First-principles data

crystal & case & method & remark & intrinsic-atomic-orbital (IAO) charge of C (ground state) [e] \\
\hline
SiO2 on the polar faces of 4H-SiC & C atom (bonded to 1 H at 1.11 Å and 3 Si at 1.90 to 1.91 Å; bonded to the added H; 3.6 Å into the 4H-SiC from the interface at the Si face (0001) of 4H-SiC) at interstitial H (charge +1; 4.5 Å into the 4H-SiC from the interface at the Si face (0001) of 4H-SiC) in a stack & HSE06 hybrid DFT & one small model of the interface & -0.91 \\